Simulation summary

With DFT (r2SCAN), we obtain for O interstitial near the amorphous HfO₂/amorphous InGa₃Zn₂O₈ interface (0.4 Å into the amorphous InGa3Zn2O8 from interface 2, bonded to 1 Ga + 1 Hf + 1 O at charge 0, bonded to 1 Ga + 2 Hf + 1 Zn at charge -2) (remark: one site in one model; a metastable level in HSE06; the glass itself may hold the carrier; the same calculation in HSE06 missed its lab check) a transition level above valence band of amorphous InGa3Zn2O8 (0/-1) of 1.12 eV and a transition level above valence band of amorphous InGa3Zn2O8 (-1/-2) of 0.76 eV.